DFT results

van der Waals bilayer of WSSe in AbA BcB registry with the Se sides of its two Se-W-S layers facing each other, with -4% biaxial strain applied, stacking notation starts at the bottom, capitals mark anions by rev-vdW-DF2 (remark: not checked against measurements; sensitive to the choice of valence shells) -> interlayer spacing between the facing atomic planes 3.287 Å
AbbA BaC-stacked PtSSe/GaS heterobilayer with PtSSe on top, ordered S-Pt-Se from the bottom, stacking sequence read from the bottom up, capital letters denote anions, lattice-matched by strain by rev-vdW-DF2 (remark: not checked against measurements; sensitive to the choice of valence shells) -> interlayer spacing between the facing atomic planes 3.039 Å
antiparallel two-layer stack with HfSe$_{2}$ below, CdCl$_{2}$ above and atomic planes ordered AbC AcB from the bottom up, stacking sequence read from the bottom up, capital letters denote anions, lattice-matched by strain by optB86b-vdW (remark: not checked against measurements; sensitive to the choice of valence shells) -> interlayer spacing between the facing atomic planes 3.060 Å
a parallel bilayer of GeI2 in AbC AbC stacking, sites lettered from the bottom, anions in capitals by optB86b-vdW (remark: not checked against measurements; sensitive to the choice of valence shells) -> interlayer spacing between the facing atomic planes 3.358 Å
ZrSSe (Se-Zr-S from the bottom) on ZrS$_{2}$ bilayer in AbC AbC stacking, stacking sequence read from the bottom up, capital letters denote anions, lattice-matched by strain by optB86b-vdW (remark: not checked against measurements; sensitive to the choice of valence shells) -> interlayer spacing between the facing atomic planes 2.953 Å
2L MoGe$_{2}$N$_{4}$ (parallel, AbBcBbA BcCaCcB), site order: bottom to top, uppercase = anion by optB86b-vdW (remark: not checked against measurements) -> interlayer spacing between the facing atomic planes 2.858 Å, electrostatic potential step (vacuum above minus below) 112.6 mV, interlayer shear mode of rigid layers 16.6 cm-1, interlayer breathing mode of rigid layers 28.0 cm-1, mean electrostatic potential at the upper layer's atoms minus the lower's 110.9 mV
a bilayer of GaSe-type Ga2SeTe (Te-Ga-Ga-Se from the bottom) on ZrSe2 in AbC AbbA stacking, sites lettered from the bottom, anions in capitals, strained to a common lattice by optB86b-vdW (remark: not checked against measurements; rough, as the gap is nearly or fully closed; sensitive to the choice of valence shells) -> interlayer spacing between the facing atomic planes 3.175 Å